Computed values

Formula & Space group & System & Theory & Remark & RPBE energy of CH$_{4}$ fragments coadsorbed on neighboring sites [eV] \\
\hline
Al$_{2}$NiSc & Cmcm, #63 & (010) face & RPBE & on (010), C next to Sc, H to Al and Sc & 0.25 \\
NiY$_{2}$Lu & Pnma, #62 & (010) face & RPBE & on (010), C next to Y, H to Lu and Y & -0.86 \\